r2SCAN run on Hf2CO [P4/nmm] finished: density = 13.19 g/cm³, mean distance to the nearest neighbour = 2.243 Å, lattice constant a = 3.241 Å, lattice constant c = 9.227 Å, mean distance from the O site to its 6 nearest neighbours = 2.313 Å
LDA run on lithium aluminum germanide (LiAlGe) [F-43m] finished: Poisson's ratio (Hill average) = 0.169, longitudinal speed of sound in a polycrystal = 6.312 km/s, transverse speed of sound in a polycrystal = 3.983 km/s, elastic Debye temperature = 505.3 K
r²SCAN+rVV10 run on Mo3TeS8 [R-3m] finished: volume = 20.8 Å³/atom
PBEsol run on ZnMoN2 [P63/mmc], +0.75% biaxial strain in the (10-10) plane finished: calculated band gap = 0.18 eV
HISS run on ruthenium nickel silicide (RuNi2Si3) [P4/mmm], constrained to the RuNi2Ga3 lattice finished: calculated band gap = 0.00 eV
SCAN+rVV10 run on hexagonal LiIO3, +1.6% biaxial strain in (0001), no Poisson relaxation (remark: doubtful: the cell isn't fully relaxed) finished: energy relative to the unstrained cell = 3.392 meV/atom, mean in-plane stress, positive in tension = 2.108 GPa
vdW-DF3-opt1 run on W2Ti2Ge3Si5 [P4mm] finished: volume = 14.4 Å³/atom
HSE06 run on RuCo2GeSi2 [P4mm] (remark: without LO-TO splitting) finished: top optical phonon = 440 cm-1
r²SCAN+SOC run on hafnium zirconium titanium nitride (HfZrTiN3) [P-6m2] finished: density of states within about 0.4 eV of the Fermi level = 0.276 states/eV per atom
r2SCAN run on TiPtAl2 intermetallic [P4/mmm], constrained to the TiNiAl2 lattice finished: resistivity from phonons at 300 K (in the basal plane) = 15.72 μΩ cm, resistivity from phonons at 300 K (along c) = 14.36 μΩ cm, electron-phonon coupling constant λ = 0.232, electrons' mean free path at 300 K = 16.48 nm
r2SCAN run on VNi2Ag intermetallic [P4/mmm] finished: calculated band gap = 0.00 eV
optPBE-vdW run on lithium iron lead oxide (LiFePb2O6) [R3] finished: energy of formation = -1.37 eV/atom
PBEsol run on Zr2Al intermetallic [I4/mcm] finished: density of states within about 0.2 eV of the Fermi level = 1.115 states/eV per atom, Drude plasma energy (mean over directions) = 3.732 eV, Drude plasma energy (in the basal plane) = 3.377 eV, Drude plasma energy (along c) = 4.356 eV, resistivity times mean free path, ρλ (mean over directions) = 12.08 10⁻¹⁶ Ω m², resistivity times mean free path, ρλ (in the basal plane) = 14.29 10⁻¹⁶ Ω m²
AM05 run on MgVO3 [Cmcm] finished: largest spin moment on one atom = 0.978 μB
optB88-vdW run on Ti2Zn3Ga intermetallic [Pmm2] finished: density of states within about 0.2 eV of the Fermi level = 0.649 states/eV per atom
LDA run on SiGe3 [R3m] finished: lowest optical phonon at the zone centre (negative if imaginary) = 53.61 cm⁻¹